Calculated properties

At the optB88-vdW level, ordered TiCl1.5Br1.5 (R3) shows a density of states within about 0.2 eV of the Fermi level of 0.731 states/eV per atom, a spin polarisation near the Fermi level of 99.99 % and a largest spin moment on one atom of 0.897 μB.